Crystal	Space group	Method	Result	experimental value
GaSO3H	P-1, No. 2	DFT-r2SCAN	mass density 3.151 g/cc; avg. NN distance rNN 1.533 angstrom; unit-cell parameter a 5.201 angstrom; b-axis length 5.381 angstrom; cell length c 6.272 angstrom; mean nearest-neighbour (NN) distance of gallium for a coordination number of 6 2.113 angstrom	-
LaYO3	Pmn21, No. 31	DFT-HSE06	mass density 6.420 g/cc; avg. NN distance rNN 2.303 angstrom; unit-cell parameter a 3.440 angstrom; b-axis length 6.134 angstrom; cell length c 13.52 angstrom; mean nearest-neighbour (NN) distance of yttrium for a coordination number of 7 2.440 angstrom	-
ZnSnO3	R-3c	DFT-HSE06	mass density 6.734 g/cc; avg. NN distance rNN 1.954 angstrom; unit-cell parameter a 5.309 angstrom; cell length c 14.07 angstrom; mean nearest-neighbour (NN) distance of zinc for a coordination number of 3 1.927 angstrom	-
Sr2SnTiO6	Fm-3m	DFT-PBEsol	mass density 5.764 g/cc; avg. NN distance rNN 2.126 angstrom; unit-cell parameter a 7.961 angstrom; mean nearest-neighbour (NN) distance of strontium for a coordination number of 12 2.815 angstrom	-
Ir2Ni12CuAg	Cmmm, No. 65	DFT-r2SCAN	mass density 11.28 g/cc; avg. NN distance rNN 2.461 angstrom; unit-cell parameter a 7.051 angstrom; b-axis length 10.20 angstrom; cell length c 5.160 angstrom; mean nearest-neighbour (NN) distance of copper for a coordination number of 12 2.538 angstrom	-
Ag2Ga4As2Se3S	C2, No. 5	DFT-PBEsol	mass density 5.437 g/cc; avg. NN distance rNN 2.420 angstrom; unit-cell parameter a 5.594 angstrom; b-axis length 17.83 angstrom; cell length c 5.595 angstrom; conventional-cell β 90.53 °	-
V9Te8	P1, No. 1	DFT-PBEsol	mass density 7.272 g/cc; avg. NN distance rNN 2.564 angstrom; unit-cell parameter a 6.995 angstrom; b-axis length 7.098 angstrom; cell length c 7.352 angstrom; mean nearest-neighbour (NN) distance of tellurium for a coordination number of 5 2.721 angstrom	-
CoNi2Au6Ga6	R3, No. 146	DFT-r2SCAN	mass density 11.86 g/cc; avg. NN distance rNN 2.469 angstrom; unit-cell parameter a 7.364 angstrom; cell length c 15.89 angstrom; mean nearest-neighbour (NN) distance of cobalt for a coordination number of 8 2.544 angstrom; mean nearest-neighbour (NN) distance of nickel for a coordination number of 8 2.585 angstrom	-
Pd9Sn2Pb	P-3m1, No. 164	DFT-r2SCAN	mass density 11.85 g/cc; avg. NN distance rNN 2.826 angstrom; unit-cell parameter a 5.702 angstrom; cell length c 6.981 angstrom; mean nearest-neighbour (NN) distance of tin for a coordination number of 12 2.843 angstrom; mean nearest-neighbour (NN) distance of lead for a coordination number of 12 2.867 angstrom	-
Mg2STe	I-42d, No. 122	DFT-HSE06	mass density 3.136 g/cc; avg. NN distance rNN 2.549 angstrom; unit-cell parameter a 6.068 angstrom; cell length c 11.98 angstrom; mean nearest-neighbour (NN) distance of sulfur for a coordination number of 4 2.473 angstrom	-
Hf4Nb3WC6	P1, No. 1	DFT-r2SCAN	mass density 11.25 g/cc; avg. NN distance rNN 2.177 angstrom; unit-cell parameter a 5.617 angstrom; b-axis length 6.351 angstrom; cell length c 6.352 angstrom; mean nearest-neighbour (NN) distance of tungsten for a coordination number of 4 2.139 angstrom	-
PdAuCuSn4	P2/m	DFT-r2SCAN	mass density 9.182 g/cc; avg. NN distance rNN 2.676 angstrom; cell length c 9.471 angstrom; conventional-cell β 104.9 °; mean nearest-neighbour (NN) distance of palladium for a coordination number of 8 2.770 angstrom; mean nearest-neighbour (NN) distance of gold for a coordination number of 8 2.834 angstrom	-
La3ScCo4Ge2Si2	I4mm, No. 107	DFT-r2SCAN	mass density 6.365 g/cc; avg. NN distance rNN 2.524 angstrom; unit-cell parameter a 5.542 angstrom; cell length c 15.27 angstrom; mean nearest-neighbour (NN) distance of lanthanum for a coordination number of 8 3.086 angstrom; mean nearest-neighbour (NN) distance of scandium for a coordination number of 8 2.761 angstrom	-
As2S3	C2, No. 5	rev-vdW-DF2	mass density 3.403 g/cc; avg. NN distance rNN 2.316 angstrom; conventional-cell β 112.9 °; mean nearest-neighbour (NN) distance of sulfur for a coordination number of 2 2.326 angstrom	As2S3 (auripigment (orpiment), P21/c): density 3.49 g/cm³
MgGa2O4	R3m, No. 160	DFT-r2SCAN	mass density 5.276 g/cc; avg. NN distance rNN 1.931 angstrom; unit-cell parameter a 5.880 angstrom; cell length c 14.37 angstrom; mean nearest-neighbour (NN) distance of gallium for a coordination number of 4 1.954 angstrom	MgGa2O4 (inverse spinel, Fd-3m): density 5.33 g/cm³
HfTiTaFe	Fmmm	DFT-r2SCAN	mass density 11.55 g/cc; avg. NN distance rNN 2.736 angstrom; mean nearest-neighbour (NN) distance of titanium for a coordination number of 13 3.012 angstrom; mean nearest-neighbour (NN) distance of hafnium for a coordination number of 13 2.915 angstrom	-